Simulation summary

DFT (PBEsol) run on Ta4Ga2N (Pbam), (100) surface, 3.6 Å film finished: N(E) within ~0.2 eV of EF = 1.167 states/eV per atom
hybrid DFT (HSE06) run on Co3Ag2Cu2 (I4mm) finished: N(E) within ~0.2 eV of EF = 0.249 states/eV per atom, spin polarization near the Fermi level = -16.36 %, largest local spin magnetic moment μ_spin = 2.221 μ_B